{"compound": "additional C atom in a-Ti₃₅Al₁₅N₅₀", "system": "in one cell, at the highest saddle of the easiest endless path, with nearby atoms N 1.41, N 1.41, Ti 2.08, Ti 2.24, Ti 2.51 Å away", "method": "r²SCAN", "remark": "a learned potential made the glass; no mode is imaginary here, as the unstable one also moves the host", "carbon vibrational wavenumber in the fixed host (lowest of three modes) [cm^-1]": 427, "C vibrational frequency (host atoms fixed, middle of three modes) [cm^-1]": 792, "highest of the three C vibrational frequencies with host atoms fixed [cm^-1]": 903}
{"compound": "inward-diffusion transition state of C at the stepped Ru(101̄5) surface", "system": "1.0 C atoms/nm², between its most stable site up to 2.15 Å deep and that 2.15 to 4.3 Å deep", "method": "rev-vdW-DF2", "C vib. freq. (fixed host, lower of 2 modes ⊥ to path) [cm^-1]": 716, "larger of the two carbon normal-mode frequencies transverse to the reaction path with the host immobilized [cm^-1]": 879}